Simulation summary

CuZnO2 [C2]; r2SCAN+U; volume 9.8 Å³/atom